First-principles data

C9H9ClO3 [P2_1], under 1.5 GPa pressure; DFT-r2SCAN; computed smallest direct gap 3.283 eV
Rb2K2Mg2SnSi [Amm2]; DFT-HSE06; computed smallest direct gap 0.758 eV
PbGaAlBr6 [R3], under uniaxial strain of +1% in the [11-20] direction; HSE06+D3(BJ); computed smallest direct gap 3.604 eV
rock-salt BaS [Fm-3m], under biaxial strain of +1.6% in the (111) plane; GW (G₀W₀@HSE06); computed smallest direct gap 4.017 eV [expt.: unstrained BaS (NaCl structure, Fm-3m): smallest direct gap = 3.94 eV (2 K, at X)]